Computed values

r2SCAN on HSE06 geometries gives Pd on Ga's site in wurtzite GaN (P63mc) (charge +1, spin 1, about C3v symmetry, nucleus: Ga with 4 N at 1.94 to 1.99 Å, 5.14 Å from the atom with the most spin) (remark: the isotropic part lacks core polarization; in a test radical the isotropic part was over 25% off the all-electron value) a Fermi contact term for ⁶⁹Ga of -3.18 MHz and a dipolar hyperfine coupling T(⁶⁹Ga) (A∥ = A_iso + 2T) of 0.07 MHz.

HSE06 gives a nearest-neighbor C_{O}–Liᵢ pair in monoclinic Ga₂O₃ (charge 0, spin 1/2, on the O site with 4 Ga at a mean 2.01 Å, about C1 symmetry, nucleus: Ga with 5 O at 1.92 to 2.12 Å and 1 C at 2.23 Å, 2.23 Å from the atom with the most spin) (remark: this charge is never the stable one; the isotropic part lacks core polarization) a Fermi contact term for ⁶⁹Ga of 313 MHz and a dipolar hyperfine coupling T(⁶⁹Ga) (A∥ = A_iso + 2T) of 28.4 MHz.